Simulation summary

Crystal	Symmetry	Theory	Result
AgSe₄Sr₂Y	P2/m	HSE06	crystallographic density Dx 5.224 g/cm3; nearest-neighbor distance averaged over all atoms 2.946 Å; a-axis lattice constant 7.329 Å; cell parameter along the b axis 4.277 Å; lattice constant c 7.409 Å; conventional unit cell angle β 109.7 deg
Ir2CuAl	Fm-3m	r2SCAN	crystallographic density Dx 14.98 g/cm3; nearest-neighbor distance averaged over all atoms 2.576 Å; a-axis lattice constant 5.949 Å; average Ir-site bond length (12 nearest neighbors) 2.709 Å